DFT results

Calculations on the reaction Si-O + HCl → Si-Cl + H-O of one molecule with one Si-O bond in bond-switching model of amorphous SiO2 at normal density (post-reaction structure for one scissile bond (1.62 Å, chosen for a low TS), attacked Si center bound to 4 O, leaving-group O to 2 Si at 122° to the scissile bond) with r2SCAN+rVV10 (remark: the glass is a bond-switching model; the attacked bond doesn't fully break) yield a q_Bader(attacked Si) of 3.22 e, a QTAIM charge of the leaving O atom of -1.55 e, a net Bader charge on the reacting molecule's Cl of -0.76 e and a Bader charge of the transferred hydrogen of 0.70 e.

Calculations on the reaction Si-N + CH3OH → Si-OCH3 + H-N of one molecule with one Si-N bond in amorphous Si2N2O network (at one 1.72 Å bond picked for a low transition state, with the attacked Si bonded to 1 O and 3 N, and the leaving N to 3 Si at angles of 87° and 122° to the bond, in the product) with r2SCAN+rVV10 (remark: a learned potential made the glass; the attacked bond doesn't fully break) yield a q_Bader(attacked Si) of 3.16 e, a QTAIM charge of the leaving N atom of -1.97 e, a net Bader charge on the reacting molecule's O of -1.36 e and a Bader charge of the transferred hydrogen of 0.42 e.

With r2SCAN+rVV10, we obtain for the reaction Si-O + H2O → Si-OH + H-O of one molecule with one Si-O bond in amorphous TiSi2O6 network (host alone without the guest molecule, one representative 1.61 Å bond in a 134° Si–O–Si linkage, with 4 O ligands on the Si to be attacked and 2 Si on the leaving O) (remark: a learned potential made the glass) a q_Bader(attacked Si) of 3.25 e and a QTAIM charge of the leaving O atom of -1.62 e.

Calculations on the reaction Si-O + H2S → Si-SH + H-O of one molecule with one Si-O bond in amorphous SiOCN with 11% H (modelled as Si40O40N18C10H14) (at one 1.63 Å bond picked for a low transition state, with the attacked Si bonded to 4 O, and the leaving O to 2 Si at an angle of 156° to the bond, at the transition state) with r2SCAN+rVV10 (remark: the glass is a bond-switching model) yield a q_Bader(attacked Si) of 3.15 e, a QTAIM charge of the leaving O atom of -1.52 e, a net Bader charge on the reacting molecule's S of -0.52 e and a Bader charge of the transferred hydrogen of 0.54 e.

Calculations on the reaction Si-O + HBr → Si-Br + H-O of one molecule with one Si-O bond in amorphous La2Si2O7 network (one 1.68 Å Si–O bond chosen for a low transition state, attacked Si bonded to 4 O, leaving O bonded to 2 Si and 1 La at 115° and 122° to the bond, in the product) with r2SCAN+rVV10 (remark: a learned potential made the glass; other bonds change too; the molecule splits at another bond first) yield a q_Bader(attacked Si) of 3.10 e, a QTAIM charge of the leaving O atom of -1.50 e, a net Bader charge on the reacting molecule's Br of -0.71 e and a Bader charge of the transferred hydrogen of 0.66 e.

Calculations on the reaction Si-H + H2 → Si-H + H2 of one molecule with one Si-H bond in silicon-rich hydrogenated amorphous silicon nitride (SiN:H) with 13% H (modelled as Si52N56H16) (at one 1.49 Å bond picked as typical, with the attacked Si bonded to 1 H, 1 N and 2 Si, and the leaving H to 1 Si, before the molecule comes) with r2SCAN+rVV10 (remark: the glass is a bond-switching model) yield a q_Bader(attacked Si) of 1.41 e and a QTAIM charge of the leaving H atom of -0.66 e.

With r2SCAN+rVV10, we obtain for the reaction Si-O + H2 → Si-H + H-O of one molecule with one Si-O bond in amorphous Hf2Si2O5N2 network (at one 1.59 Å bond picked as typical, with the attacked Si bonded to 2 O and 2 N, and the leaving O to 1 Si and 1 Hf at an angle of 171° to the bond, before the molecule comes) (remark: a learned potential made the glass) a q_Bader(attacked Si) of 3.18 e and a QTAIM charge of the leaving O atom of -1.51 e.

Calculations on the reaction Si-O + H2 → Si-H + H-O of one molecule with one Si-O bond in amorphous Si40O70 (SiOₓ, x = 1.75) (at one 1.65 Å bond picked for a low transition state, with the attacked Si bonded to 2 O and 2 Si, and the leaving O to 2 Si at an angle of 146° to the bond, at the transition state) with r2SCAN+rVV10 (remark: the glass is a bond-switching model) yield a q_Bader(attacked Si) of 1.96 e, a QTAIM charge of the leaving O atom of -1.53 e, a net Bader charge on the reacting molecule's attacking H of -0.56 e and a Bader charge of the transferred hydrogen of 0.55 e.